Computed values

Crystal & Space group & Case & Functional & Remark & Result \\
\hline
CoNbO4 & C2/m & oxygen monovacancy (V_O), Wyckoff site 4i, x = 0.26, y = 0, z = 0.64 & r²SCAN with HSE06 band edges & further charges may be stable & unpaired electron count at charge +1 1; unpaired electron count at charge 0 0.00 \\
Y4Si2O7S3 & I41/amd & chromium substituting for yttrium (Cr_Y), Wyckoff site 16g, x = 0.17, y = 0.42, z = 0.88 & r²SCAN with HSE06 band edges & - & unpaired electron count at charge +1 2; unpaired electron count at charge 0 3; unpaired electron count at charge -1 4; unpaired electron count at charge -2 5 \\